First-principles data

[HSE] Cd5Se2Te5Zn2 (space group R3m, no. 160): calculated minimum vertical band gap = 1.066 eV
[revTPSS] Cd2SnO3 (space group P-3m1) (remark: doubtful: it includes the strain energy of another functional's geometry): E_form = -0.99 eV/atom
[HSE] LiNbRu2 (space group Fm-3m, no. 225): V/N = 13.8 Å³ per atom
[TASK] B2GaO6Sc (space group R-3, no. 148) (remark: doubtful): effective mass of electrons = 2.15 m_0
[r²SCAN] ClHN2Sr4 (space group R-3m, no. 166): E_form = -1.24 eV/atom
[r²SCAN] Al5Re2TaTi (space group Cm, no. 8), in the TiAl5TaMn2 lattice: calculated band-gap energy = 0.00 eV
[rev-vdW-DF2] AlInS2Se (space group Cmc2_1, no. 36), -1.5% equibiaxial strain in (010): E_strain = 4.041 meV/atom, average in-plane stress (tensile positive) = -1.812 GPa
[LAK] Pb7S3SeTe3 (space group R3m, no. 160): calculated band-gap energy = 0.74 eV
[GGA-PBEsol] CdSSnTe (space group Cm, no. 8), external pressure of 3 GPa: V/N = 23.9 Å³ per atom
[PET-MAD-S 1.6 (machine-learned potential)] TaMo3Te8 (space group Imm2) (remark: doubtful: it includes the strain energy of another functional's geometry): E_form = -0.34 eV/atom
[rigid-ion Morse (force field)] BaSrZn4O6 (space group C2/m) (remark: doubtful: it relaxed to a cell whose proportions differ from the given one's by over 8%): lowest zone-center optical phonon frequency (negative if imaginary) = 35.64 cm⁻¹
[GGA-PBEsol] InN3ScY (space group Imm2, no. 44), +1.5% [001] uniaxial strain, lateral dimensions fixed: effective mass of electrons = 0.38 m_0
[PBEsol+D3] C6H18N8O6Se2 (space group P-1, no. 2): calculated minimum vertical band gap = 2.514 eV
[HSE] AcCsSe2 (space group P6_3/mmc, no. 194), in the CsAcTe2 lattice: calculated minimum vertical band gap = 3.032 eV, GH = 9.01 GPa, Young's modulus (Voigt–Reuss–Hill average) = 21.54 GPa, elastic stiffness c11 = 36.52 GPa, elastic stiffness c12 = 6.70 GPa, elastic stiffness c13 = -0.30 GPa
[BEEF-vdW] hexagonal WC (space group P-6m2): calculated band-gap energy = 0.00 eV [observed: band gap 0 eV (a metal, no gap)]
[rigid-ion Morse (force field)] ZrTiGe2O8 (space group I-4), +2.4% biaxial strain in the (001) plane: E_strain = 20.85 meV/atom, average in-plane stress (tensile positive) = 12.65 GPa